First-principles data

Q: What does PBEsol+U, on the crystal relaxed again in that, with a U of 2.8 eV on Cr give for alpha-Cr2O3 (remark: the highest of several in any direction)?
A: The zone-center LO phonon frequency is 710 cm⁻¹.

Task: estimate the MS2 result for rock-salt InTe (remark: the same as its TO mode, since it is a metal in this method).
Answer: zone-center LO phonon frequency 91.6 cm⁻¹